Formula & Symmetry & System & Theory & Remark & Principal ¹³C hyperfine value (smallest in size) [MHz] & Principal ¹³C hyperfine value (middle in size) [MHz] & Principal ¹³C hyperfine value (largest in size) [MHz] & Core-polarization part of the isotropic ¹³C hyperfine coupling [MHz] \\
\hline
cubic diamond (C) & - & substitutional arsenic dopant next to a substitutional nitrogen dopant, charge +1, spin 1/2, about Cs symmetry, nucleus: C with 4 C at 1.53 to 1.55 Å, 2.34 Å from the atom with the most spin & HSE & - & 21.8 & 22.4 & 29.3 & -1.69 \\
3C-SiC & F-43m & P on Si's site next to interstitial H, 3C polytype, charge +1, spin 1/2, about C3v symmetry, nucleus: C with 4 Si at 1.86 to 1.89 Å, 4.37 Å from the atom with the most spin, mean of 3 alike & HSE & this charge is never the stable one & 21.0 & 21.0 & 25.9 & -1.20 \\